Simulation summary

[r²SCAN] zincblende indium phosphide(110) surface (space group F4̄3m), 16.9 Å thick film: ionisation energy = 5.40 eV [measured: ionisation energy 5.69 eV ((110) face, photothreshold)]